Computed values

formula	symmetry	theory	remark	ΔE_f [eV per atom]	experiment
Bi4OSe4Te	Cm	DFT (PBE)	doubtful: it includes the strain energy of another functional's geometry	-0.41	-
cobalt monoaluminide	R-3m	DFT (LDA)	-	-0.25	CoAl (CsCl type, Pm-3m): formation enthalpy = -26.4 kcal/mol
WMoN2Cl2	P-6m2	PBE+D3(BJ)	-	0.10	-
BeMg3Hg3S7	R3m	DFT (LDA)	-	-0.86	-
ZrTiSiGe	Pmm2	DFT (r2SCAN)	doubtful: it includes the strain energy of another functional's geometry	-0.51	-
Y2Sc2AlInN6	P2/m	DFT (PBEsol)	-	-1.37	-
MnFe2Pt3	P2/m	DFT (PBEsol)	doubtful: it includes the strain energy of another functional's geometry	-0.19	-
NbRe2	P-3m1	revPBE	-	0.12	-